DFT results

compound & symmetry & system & theory & remark & result \\
\hline
sapphire (aluminum oxide) & - & interstitial Au, charge-state-specific ground-state geometry & r2SCAN & not checked against measurements & minimum principal component of the elastic dipole tensor, charge state +1, Fermi level at the valence band maximum (positive for expansion) 29.5 eV; intermediate principal value of the elastic dipole tensor (positive = expansive) for charge state +1, Fermi level at the VBM 34.0 eV; largest eigenvalue of the defect force-dipole tensor at charge +1, with the Fermi level at the valence band edge (positive when the defect expands the lattice) 52.1 eV \\
α-quartz SiO2 & P3221 & Hf on Si's site next to N on O's site, in its lowest form at each charge & DD-r2SCAN & the supercell may bias an open shell's anisotropy; not checked against measurements & minimum principal component of the elastic dipole tensor, charge state +1, Fermi level at the valence band maximum (positive for expansion) -6.6 eV; intermediate principal value of the elastic dipole tensor (positive = expansive) for charge state +1, Fermi level at the VBM 2.2 eV; largest eigenvalue of the defect force-dipole tensor at charge +1, with the Fermi level at the valence band edge (positive when the defect expands the lattice) 14.0 eV \\
4H-SiC & P63mc & Al on Si's site next to B on Si's site, in its lowest form at each charge & DD-r2SCAN & the pair may not be bound; not checked against measurements & minimum principal component of the elastic dipole tensor, charge state -2, Fermi level at the valence band maximum (positive for expansion) -6.2 eV; intermediate principal value of the elastic dipole tensor (positive = expansive) for charge state -2, Fermi level at the VBM -5.3 eV; largest eigenvalue of the defect force-dipole tensor at charge -2, with the Fermi level at the valence band edge (positive when the defect expands the lattice) 2.5 eV \\
wurtzite gallium nitride & No. 186 & complex of a Cd-for-Ga substitution and interstitial F, charge-state-specific ground-state geometry & DD-r2SCAN & not checked against measurements & minimum principal component of the elastic dipole tensor, charge state -1, Fermi level at the valence band maximum (positive for expansion) 19.6 eV; intermediate principal value of the elastic dipole tensor (positive = expansive) for charge state -1, Fermi level at the VBM 20.2 eV; largest eigenvalue of the defect force-dipole tensor at charge -1, with the Fermi level at the valence band edge (positive when the defect expands the lattice) 23.7 eV \\
monoclinic hafnia & - & complex of a Ti-for-Hf substitution and an Y-for-Hf substitution, charge-state-specific ground-state geometry & r2SCAN & the pair may not be bound; the supercell may bias an open shell's anisotropy; not checked against measurements & minimum principal component of the elastic dipole tensor, charge state -3, Fermi level at the valence band maximum (positive for expansion) 9.6 eV; intermediate principal value of the elastic dipole tensor (positive = expansive) for charge state -3, Fermi level at the VBM 10.3 eV; largest eigenvalue of the defect force-dipole tensor at charge -3, with the Fermi level at the valence band edge (positive when the defect expands the lattice) 23.9 eV \\